{"formula": "La4Ni3Ir", "sg": "#166", "xc": "r2SCAN", "net spin moment [μB/atom]": 0.00}
{"formula": "Nb7N9", "sg": "#152", "xc": "r2SCAN", "net spin moment [μB/atom]": 0.00}
{"formula": "CuHgSiPS2", "sg": "#4", "xc": "HSE06", "net spin moment [μB/atom]": 0.00}
{"formula": "Mg2PtCu3", "sg": "#166", "xc": "r2SCAN", "net spin moment [μB/atom]": 0.00}
{"formula": "wurtzite AlAs", "sg": "P63mc", "xc": "r²SCAN+rVV10", "net spin moment [μB/atom]": 0.00}
{"formula": "KTh2(PO4)3", "sg": "R-3c", "xc": "r2SCAN", "net spin moment [μB/atom]": 0.00}
{"formula": "alpha-YDS", "xc": "PBE0", "net spin moment [μB/atom]": 0.00}
{"formula": "TaSe2 (tantalum diselenide)", "sg": "#12", "xc": "r²SCAN+D4", "net spin moment [μB/atom]": 0.00}
{"formula": "kappa-phase Hf9Re4Co", "xc": "r2SCAN", "net spin moment [μB/atom]": 0.00}
{"formula": "CdGa35Al3N39", "sg": "#146", "xc": "r2SCAN", "remark": "the magnetic order is undecided", "net spin moment [μB/atom]": 0.01}
{"formula": "NaMg11Hf11TiB48", "sg": "#191", "xc": "r2SCAN", "net spin moment [μB/atom]": 0.00}
{"formula": "LiVO2", "sg": "#227", "xc": "r2SCAN", "remark": "the magnetic order is undecided", "net spin moment [μB/atom]": 0.00}